DFT results

crystalline InAs (F-43m) containing 6.25 Sc_In impurities per hundred In sites (1.1×10²¹ cm⁻³), neutral dopant repeated periodically, cell clamped at the dopant-free r2SCAN+rVV10 lattice, SO coupling ignored
functional: LAK on r²SCAN geometries
remark: not checked against measurements
Ω_cell × rms electron–dopant matrix element M_kk′ for k and k′ 1.03 Å⁻¹ apart at 1.19 eV from the band edge: 91 eV Å³